DFT results

Cu at the Σ3(111)[11̄0] coherent twin boundary in fcc Ir, sitting substitutionally on Ir positions, solute excess counted as 1.3 solute atoms per nm²
functional: LAK + Landauer transport
remark: the same calculation in r2SCAN missed its lab check on pure metals' clean boundaries; may not be converged
specific resistance added to the clean boundary's: 0.104 fΩ m²
specific resistance: 0.203 fΩ m²
mean electron reflection probability: 27.4 %
Landauer conductance per area: 1.350 ×10¹⁵ S/m²

Mg on the Si sublattice at the (011) twin in C54 TiSi₂, solute density 3.53 per nm², axis labels chosen so that a < b < c
functional: r2SCAN + Landauer transport
remark: this method missed its lab check on pure metals' clean boundaries; the solute hardly binds there; the solute's site lies off the boundary plane; may not be converged
specific resistance added to the clean boundary's: 0.804 fΩ m²
specific resistance: 1.63 fΩ m²
mean electron reflection probability: 49.9 %
Landauer conductance per area: 0.3062 ×10¹⁵ S/m²

Ag at the Σ7 (21-30)[0001] symmetric tilt grain boundary in hcp Ru, substituting for Ru, 3.28 solute atoms per nm²
functional: PBEsol + Landauer transport
remark: the same calculation in r2SCAN missed its lab check on pure metals' clean boundaries; may not be converged
specific resistance added to the clean boundary's: 0.227 fΩ m²
specific resistance: 0.807 fΩ m²
mean electron reflection probability: 54.0 %
Landauer conductance per area: 0.6697 ×10¹⁵ S/m²

Cl substituting for Co at the Σ9 (221)[1-10] symmetric tilt grain boundary in fluorite CoSi2, 0.79 solute atoms per nm²
functional: r2SCAN + Landauer transport
remark: this method missed its lab check on pure metals' clean boundaries; may not be converged
specific resistance added to the clean boundary's: -0.14 fΩ m²
specific resistance: 1.84 fΩ m²
mean electron reflection probability: 59.9 %
Landauer conductance per area: 0.3258 ×10¹⁵ S/m²

asymmetric 52.2° Σ75 (3 4̄ 0)/(2 1̄1 10) grain boundary of CsCl-type RuAl with interstitial oxygen, 127 sites prescreened with a machine-learned potential, this one at rank 115 from the most stable, 0.75 solute atoms per square nanometre
functional: r2SCAN + Landauer transport
remark: this method missed its lab check on pure metals' clean boundaries
specific resistance added to the clean boundary's: 0.171 fΩ m²
specific resistance: 1.51 fΩ m²
mean electron reflection probability (incident from the (3 -4 0) grain): 67.2 %
mean electron reflection probability (incident from the (2 -11 10) grain): 67.3 %
Landauer conductance per area: 0.4450 ×10¹⁵ S/m²

interstitial O at the asymmetric 35.4° grain boundary (1 -4 1)/(-11 -4 5) (Σ27) in bcc W, site ranked 3 of 88 from the most stable by a learned potential, 0.78 solute atoms per nm²
functional: LAK + Landauer transport
remark: the same calculation in r2SCAN missed its lab check on pure metals' clean boundaries
specific resistance added to the clean boundary's: 0.096 fΩ m²
specific resistance: 1.75 fΩ m²
mean electron reflection probability (incident from the (1 -4 1) grain): 57.6 %
mean electron reflection probability (incident from the (-11 -4 5) grain): 55.9 %
Landauer conductance per area: 0.3240 ×10¹⁵ S/m²

Si substituting for Al at the Σ11 (113)[1-10] symmetric tilt grain boundary in L12 Al3Sc, boundary loaded with 0.9 solute atoms per nm²
functional: r2SCAN + Landauer transport
remark: this method missed its lab check on pure metals' clean boundaries; may not be converged
specific resistance added to the clean boundary's: -0.020 fΩ m²
specific resistance: 1.72 fΩ m²
mean electron reflection probability: 49.6 %
Landauer conductance per area: 0.2881 ×10¹⁵ S/m²

CsCl-type NiAl Σ5(210)[001] STGB decorated with F interstitials, boundary loaded with 1.36 solute atoms per nm²
functional: PBEsol + Landauer transport
remark: the same calculation in r2SCAN missed its lab check on pure metals' clean boundaries; may not be converged
specific resistance added to the clean boundary's: 0.133 fΩ m²
specific resistance: 0.916 fΩ m²
mean electron reflection probability: 48.4 %
Landauer conductance per area: 0.5280 ×10¹⁵ S/m²